Calculated properties

bilayer with ZrS2 below and PtSSe above, AbC AcB stacking, PtSSe layered Se-Pt-S from the bottom, site letters run upward, cations lowercase and anions uppercase, layers constrained to equal in-plane lattice constants / rev-vdW-DF2 (remark: not checked against measurements) / electrostatic potential step (vacuum above minus below) -660.3 mV / interlayer shear mode of rigid layers 17.4 cm-1 / interlayer breathing mode of rigid layers 35.5 cm-1
SnS2-supported HfSSe layer (Se-Hf-S bottom to top) in AbC CbA registry, site letters run upward, cations lowercase and anions uppercase, layers constrained to equal in-plane lattice constants / optB86b-vdW (remark: not checked against measurements) / electrostatic potential step (vacuum above minus below) -44.2 mV